Simulation summary

With MS1, we obtain for a neutral Ge-on-Se antisite in Ge4SSeTe2 [R3m] (32-atom cell) a theoretical widest band gap in the vicinity of the Fermi level of 0.238 eV and a theoretical E_gap (HOMO-LUMO) of 0.000 eV.
With GGA-PBEsol, we obtain for Pb3Bi2S6 [P-1, no. 2] a theoretical widest band gap in the vicinity of the Fermi level of 0.378 eV and a theoretical E_gap (HOMO-LUMO) of 0.378 eV.
With HSE06, we obtain for the point defect Cd_Sc in Sc2In2GaN5 [Immm, no. 71] (1 in 6) (remark: doubtful: the moment doesn't fit the electron count, so bands are partly filled on this k-mesh) a theoretical widest band gap in the vicinity of the Fermi level of 1.508 eV, a theoretical E_gap (HOMO-LUMO) of 0.000 eV, a cell spin magnetic moment of 0.750 μ_B and a maximum site-projected spin moment of 0.119 μ_B.
With HSE06, we obtain for the point defect Sr_Ba in Ba2H3I [P-3m1, no. 164] (5.56% Sr) a theoretical widest band gap in the vicinity of the Fermi level of 3.161 eV and a theoretical E_gap (HOMO-LUMO) of 3.161 eV.
When PbO2 (β, P42/mnm) is measured, the optical gap is 1.7 eV. Calculations on pyrite-type lead dioxide with HISS yield a theoretical widest band gap in the vicinity of the Fermi level of 0.847 eV and a theoretical E_gap (HOMO-LUMO) of 0.847 eV.
With r2SCAN0, we obtain for CdZn7S7Se [Pm, no. 6] a theoretical widest band gap in the vicinity of the Fermi level of 3.482 eV and a theoretical E_gap (HOMO-LUMO) of 3.482 eV.
With LC-ωPBE, we obtain for the point defect Zr_Ti in tetragonal magnesium orthotitanate (1 in 4) a theoretical widest band gap in the vicinity of the Fermi level of 10.74 eV and a theoretical E_gap (HOMO-LUMO) of 10.74 eV.
In experiments on undoped ZnSe0.5Te0.5 (alloy, F-43m), the band gap is 2.3 eV. With vdW-DF3-opt1, we obtain for the point defect Li_i^× in Zn2SeTe [Cm, no. 8] (36-atom cell) a theoretical widest band gap in the vicinity of the Fermi level of 0.862 eV and a theoretical E_gap (HOMO-LUMO) of 0.000 eV.